First-principles data

At the r2SCAN+rVV10 level, orthorhombic Cs<sub>2</sub>SnAs<sub>2</sub> in Ibam, No. 72 (remark: elastically unstable) shows a single-crystal elastic constant C44 of -0.5 GPa, a single-crystal elastic constant C55 of 7.0 GPa and a single-crystal elastic constant C66 of 3.5 GPa. At the r2SCAN level, tetragonal YNbPt<sub>6</sub> in P4/mmm, No. 123 shows a single-crystal elastic constant C11 of 332 GPa, a single-crystal elastic constant C12 of 170 GPa, a single-crystal elastic constant C13 of 165 GPa, a single-crystal elastic constant C33 of 325 GPa, a single-crystal elastic constant C44 of 110 GPa and a single-crystal elastic constant C66 of 122 GPa. According to r2SCAN, tetragonal VAgAl in P4/nmm, No. 129 has a single-crystal elastic constant C11 of 202 GPa, a single-crystal elastic constant C12 of 116 GPa, a single-crystal elastic constant C13 of 95.9 GPa, a single-crystal elastic constant C33 of 175 GPa, a single-crystal elastic constant C44 of 84.0 GPa and a single-crystal elastic constant C66 of 102 GPa. At the r2SCAN level, GaAlO3 in R32 shows a single-crystal elastic constant C11 of 451 GPa, a single-crystal elastic constant C12 of 179 GPa, a single-crystal elastic constant C13 of 131 GPa, a single-crystal elastic constant C33 of 433 GPa, a single-crystal elastic constant C44 of 113 GPa and a single-crystal elastic constant C14 of 21.5 GPa. At the r2SCAN level, TmFe2Ge2 in I4/mmm, no. 139 shows a single-crystal elastic constant C11 of 171 GPa, a single-crystal elastic constant C12 of 102 GPa, a single-crystal elastic constant C13 of 76.7 GPa, a single-crystal elastic constant C33 of 201 GPa, a single-crystal elastic constant C44 of 56.6 GPa and a single-crystal elastic constant C66 of 85.0 GPa. According to r2SCAN+rVV10, triclinic C<sub>16</sub>H<sub>8</sub>Cl<sub>2</sub>N<sub>6</sub>NiO<sub>4</sub> in P-1, No. 2 has a single-crystal elastic constant C45 of -5.9 GPa, a single-crystal elastic constant C46 of -0.2 GPa and a single-crystal elastic constant C56 of 1.9 GPa. According to r2SCAN+rVV10, orthorhombic Cd(NO<sub>3</sub>)<sub>2</sub>·4H<sub>2</sub>O in Fdd2, No. 43 has a single-crystal elastic constant C11 of 37.3 GPa, a single-crystal elastic constant C12 of 24.4 GPa, a single-crystal elastic constant C13 of 17.8 GPa, a single-crystal elastic constant C22 of 59.6 GPa, a single-crystal elastic constant C23 of 19.5 GPa and a single-crystal elastic constant C33 of 37.0 GPa. According to r2SCAN+rVV10, triclinic C<sub>14</sub>H<sub>18</sub>O<sub>6</sub> in P-1, No. 2 has a single-crystal elastic constant C44 of 23.5 GPa, a single-crystal elastic constant C55 of 14.0 GPa, a single-crystal elastic constant C66 of 13.2 GPa, a single-crystal elastic constant C14 of -10.9 GPa, a single-crystal elastic constant C15 of 7.6 GPa and a single-crystal elastic constant C16 of -6.0 GPa.